Computed values

added Pt atom in a-Ti₃₈B₂₅N₃₇, relaxed from the largest voids, site-averaged by RPBE on r2SCAN geometries (remark: not checked against measurements; a learned potential made the glass) -> solution energy with bulk platinum as the reference state 0.59 eV
Ni₂Si (dinickel silicide) [Pnma], Mg_Ni defect, most stable of the symmetry-inequivalent sites, chemical-potential limits from the pure elements or the onset of spontaneous vacancies, other compounds neglected by PBEsol on r2SCAN geometries (remark: not checked against measurements) -> dissolution energy of Mg from bulk Mg (Ni-rich) 1.33 eV, dissolution energy of Mg from bulk Mg (Si-rich) 0.39 eV
Ti5Si3 [P63/mcm], interstitial Cr by RPBE on r2SCAN geometries (remark: not checked against measurements) -> E_sol(Cr) vs. bulk Cr 2.46 eV
NiSi₂ (nickel disilicide) [Fm3̄m], Ga_Si defect, rich limits from the elemental reference phases or the onset of spontaneous vacancy formation, neglecting secondary compound phases by RPBE on r2SCAN geometries (remark: not checked against measurements) -> dissolution energy of Ga from bulk Ga (Ni-rich) -0.65 eV, dissolution energy of Ga from bulk Ga (Si-rich) -0.18 eV
Ir interstitial defect in hydrogenated a-C with 36 at.% H, charge state -1, EF at midgap, averaged over the lowest-energy site of each cell by DD-PBE0 on r2SCAN geometries (remark: not checked against measurements; the glass is a bond-switching model) -> solution energy relative to a free Ir atom -4.07 eV
added Ni atom in a-Y₂O₃, charge state -1, EF at midgap, averaged over the lowest-energy site of each cell by r²SCAN (remark: not checked against measurements; a learned potential made the glass; charge or spin leaves the guest in some cells; the glass settled further in some cells) -> solution energy with bulk nickel as the reference state 2.94 eV, solution energy relative to a free Ni atom -1.65 eV
Mo2C [Pbcn], Sb on Mo's site, rich limits set by the pure elements or spontaneous vacancies, ignoring other compounds by PBEsol on r2SCAN geometries (remark: not checked against measurements) -> dissolution energy of Sb from bulk Sb (Mo-rich) 3.92 eV, dissolution energy of Sb from bulk Sb (C-rich) 3.62 eV
added Ga atom in a-La₂O₃, charge state +1, EF at midgap, averaged over the lowest-energy site of each cell by r²SCAN (remark: not checked against measurements; a learned potential made the glass; the glass settled further in some cells; charge or spin leaves the guest in some cells) -> solution energy with bulk gallium as the reference state 0.00 eV, solution energy relative to a free Ga atom -2.84 eV
added Ni atom in a-LaAlO₃, charge state +3, EF at midgap, averaged over the lowest-energy site of each cell by r2SCAN+rVV10 on r2SCAN geometries (remark: not checked against measurements; a learned potential made the glass) -> solution energy with bulk nickel as the reference state 2.57 eV, solution energy relative to a free Ni atom -2.28 eV
IrO₂ (iridium dioxide) [P4₂/mnm], Hf_Ir defect by r²SCAN (remark: not checked against measurements) -> Hf impurity formation energy, referenced to bulk Hf and bulk Ir -7.37 eV
TaC (tantalum monocarbide) [Fm3̄m], Arᵢ defect, minimum-energy Ar_C kick-out configuration, Ar adjacent to 6 C and 6 Ta, C host atoms displaced from lattice sites, Ar from Ar gas by r²SCAN (remark: not checked against measurements; the small cell strains the interstitial, raising its energy) -> dissolution energy neglecting zero-point vibrations 14.19 eV, zero-point-corrected energy of solution ΔE_sol 14.24 eV
TaSi₂ (tantalum disilicide) [P6₂22], Cd_Ta defect, rich limits from the elemental reference phases or the onset of spontaneous vacancy formation, neglecting secondary compound phases by PBEsol on r2SCAN geometries (remark: not checked against measurements) -> dissolution energy of Cd from bulk Cd (Ta-rich) 4.37 eV, dissolution energy of Cd from bulk Cd (Si-rich) 2.62 eV
Nb2N [P-31m], Ir on Nb's site, rich limits set by the pure elements or spontaneous vacancies, ignoring other compounds by r²SCAN (remark: not checked against measurements) -> dissolution energy of Ir from bulk Ir (Nb-rich) 2.70 eV, dissolution energy of Ir from bulk Ir (N-rich) 1.13 eV
ZrB₂ (zirconium diboride) [P6/mmm], Ti_Zr defect by optB86b-vdW on r2SCAN geometries (remark: not checked against measurements; may not be converged with the cell's size) -> Ti impurity formation energy, referenced to bulk Ti and bulk Zr 0.30 eV
interstitial Sb in PSG, P/Si = 0.125, charge state +1, EF at midgap, averaged over the lowest-energy site of each cell by PBEsol on r2SCAN geometries (remark: not checked against measurements; the glass is a bond-switching model) -> solution energy with bulk antimony as the reference state 2.76 eV, solution energy relative to a free Sb atom -0.34 eV
Nb4N3 [I4/mmm], Ge on N's site, the lowest of the inequivalent sites by PBEsol on r2SCAN geometries (remark: not checked against measurements) -> Ge impurity formation energy, referenced to bulk Ge and N₂ 6.02 eV
ZrN (zirconium mononitride) [Fm3̄m], Beᵢ defect by PBEsol on r2SCAN geometries (remark: not checked against measurements) -> E_sol(Be) vs. bulk Be 4.44 eV
Ni2Al3 [P-3m1], interstitial P, most stable site, P taken from P2 gas by RPBE on rescaled r2SCAN geometries (remark: not checked against measurements) -> dissolution energy neglecting zero-point vibrations 0.29 eV, solution energy including r2SCAN zero-point energy 0.31 eV
MoN (molybdenum mononitride) [Pnma], Ar bound to the Mo vacancy, Ar surrounded by 6 N and 8 Mo, including the cost of creating the vacancy, relative to gas-phase Ar and pure elemental Mo by RPBE on rescaled r2SCAN geometries (remark: not checked against measurements; the defect's cell may have distorted, which slightly raises its energy) -> dissolution energy neglecting zero-point vibrations 8.33 eV, solution energy including r2SCAN zero-point energy 8.39 eV
MoSi₂ (molybdenum disilicide) [I4/mmm], Pd_Mo defect, rich limits from the elemental reference phases or the onset of spontaneous vacancy formation, neglecting secondary compound phases by optB86b-vdW on r2SCAN geometries (remark: not checked against measurements; may not be converged with the cell's size) -> dissolution energy of Pd from bulk Pd (Mo-rich) 2.03 eV, dissolution energy of Pd from bulk Pd (Si-rich) 0.65 eV
Ta₂N (ditantalum nitride) [P3̄1m], B bound to the Ta vacancy, B with 5 Ta and 2 N neighbors, incl. Ta vacancy formation, μ_B from B₂H₆ with H₂ as product, μ_Ta from pure Ta by r²SCAN (remark: not checked against measurements; a site further from the vacancy may bind it more) -> dissolution energy neglecting zero-point vibrations 2.69 eV, zero-point-corrected energy of solution ΔE_sol 2.37 eV
added Au atom in a-InGaZnO₄, charge state +1, EF at midgap, averaged over the lowest-energy site of each cell by r²SCAN (remark: not checked against measurements; a learned potential made the glass) -> solution energy with bulk gold as the reference state 0.40 eV, solution energy relative to a free Au atom -3.02 eV
Ti₃SiC₂ (titanium silicocarbide) [P6₃/mmc], La_Ti defect, most favorable crystallographically distinct site by r²SCAN (remark: not checked against measurements) -> La impurity formation energy, referenced to bulk La and bulk Ti 2.78 eV
AuAl₂ (purple gold) [Fm3̄m], Ta_Al defect by RPBE on r2SCAN geometries (remark: not checked against measurements) -> Ta impurity formation energy, referenced to bulk Ta and bulk Al 1.93 eV